At the PW91 level, a (010) slab of orthorhombic Al2GaP3 [Imm2, orthorhombic] (17.4 Å thick film) shows an ionization energy of 5.59 eV.
At the HSE06@PBE level, a (100) slab of orthorhombic Ga2InN3 [Cmc21, orthorhombic] (9.9 Å thick film) shows an electron affinity of 4.52 eV.